Compound	Symmetry	Case	Method	Calculated band gap [eV]
OsSbTe	P21/c	(110) surface, 8.9-Å-thick slab	r2SCAN	0.00
cesium auride oxide	P63/mmc	(10-10) surface, 20.1-Å-thick slab	r2SCAN	1.67
KTlSe3	Cmc21	(110) surface, 18.0-Å-thick slab	HSE06	1.42
MgCd3Ti4N8	P1	-	TASK	3.11